First-principles data

According to DFT (r2SCAN), Cu2TaW [P-6m2] has a density of states within about 0.2 eV of the Fermi level of 0.675 states/eV per atom, a mean Fermi velocity of 4.653 10⁵ m/s, a Drude plasma energy (mean over directions) of 5.788 eV, a Drude plasma energy (in the basal plane) of 6.303 eV, a Drude plasma energy (along c) of 4.589 eV and a resistivity times mean free path, ρλ (mean over directions) of 8.078 10⁻¹⁶ Ω m².
At the DFT-PBEsol level, Nb5Ti [Cmmm] (10 GPa) shows a density of states within about 0.2 eV of the Fermi level of 1.468 states/eV per atom.
According to DFT (LDA), GeNiPd [P4/nmm] (+1% uniaxial strain parallel to [001]) has a density of states within about 0.2 eV of the Fermi level of 0.164 states/eV per atom, an energy relative to the unstrained cell of 0.918 meV/atom and a uniaxial stress, positive in tension of 2.230 GPa.
According to hybrid DFT (HSE06), Bi2Ti3 [R-3m] has a density of states within about 0.2 eV of the Fermi level of 0.481 states/eV per atom.
According to HSEsol, Ga2MnNi3 [P-3m1] (under biaxial strain of -1.5% in the (0001) plane) has a density of states within about 0.2 eV of the Fermi level of 0.399 states/eV per atom, a spin polarisation near the Fermi level of -28.14 %, a largest spin moment on one atom of 4.096 μB, an energy relative to the unstrained cell of 5.110 meV/atom and a mean in-plane stress, positive in tension of -4.641 GPa.
At the AM05 level, HO2PbV [P4/mmm] (remark: not the ground state) shows a density of states within about 0.2 eV of the Fermi level of 0.537 states/eV per atom, a spin polarisation near the Fermi level of 6.19 % and a largest spin moment on one atom of 0.859 μB.
According to DFT (LDA), Mo2NTa [C2/m] has a density of states within about 0.2 eV of the Fermi level of 0.554 states/eV per atom and a mean Fermi velocity of 4.874 10⁵ m/s.
At the OFR2 level, BaNbO6SrTi [F-43m] shows a density of states within about 0.2 eV of the Fermi level of 0.214 states/eV per atom.